DFT results

monoclinic Fe2AlSb [P21] by r²SCAN+rVV10 -> E_form 0.12 eV/atom
orthorhombic Sc3Fe2Si3 [Cmcm] by r²SCAN -> E_form -0.68 eV/atom
orthorhombic LaCoHf2N4 [Pmma] by r²SCAN -> E_form -1.42 eV/atom
Ni2ZnAs2 [R3m] by r²SCAN+rVV10 -> E_form -0.24 eV/atom
Li23(O2)24 [C2/m] by r²SCAN -> E_form -0.94 eV/atom
orthorhombic Ni2MnO4 [Imma] by r²SCAN+U -> E_form -1.38 eV/atom
CuMoO4 [I41md] by r²SCAN+U -> E_form -1.44 eV/atom; vs lab value: CuMoO4 (P-1): formation enthalpy -226.6 kcal/mol
hexagonal InGaSe3 [P61] by r²SCAN+rVV10 -> E_form -0.69 eV/atom
monoclinic Y2PtP2S [Cm] by r²SCAN+rVV10 -> E_form -1.48 eV/atom
tetragonal ScInN [P4/nmm] by r²SCAN+rVV10 -> E_form -1.28 eV/atom
NaInGeAs [R-3m] by r²SCAN+rVV10 -> E_form -0.30 eV/atom
rhombohedral Ni2NbSi [R-3m] by r²SCAN -> E_form -0.54 eV/atom